Computed values

Crystal; Space group; Case; Functional; Remark; Energy relative to the Cm ordering with 68% unlike pairs [meV/atom]
Cu₂HgAl₂S₅; P1; Cm ordering, 37% unlike pairs; hybrid DFT (HSE06); doubtful: it includes the strain energy of another functional's geometry; 113.4